Simulation summary

r2SCAN ΔSCF on r2SCAN+rVV10 geometries gives a C atom (in C4H10O2Si; bonded to 3 H and C; one of 2 alike) of the adsorbed product of the step O-H* + O-Si(OEt)3* → (O)2Si(OEt)2* + EtOH (earlier: Si(OEt)4 binds at O-H and loses OEt as EtOH) on amorphous SiO2 with a surface OH density of 4.1 nm⁻² (coverage 0.69 per nm²) (remark: its lab check passed, but had no case like this; one small patch, and a learned potential made the glass; the surface is metastable, as it has a lower form; the product may have lower forms) a C 1s core-electron binding energy (CEBE) from the adsorbate-free substrate's vacuum level on a scale anchored to one measured line of 290.56 eV.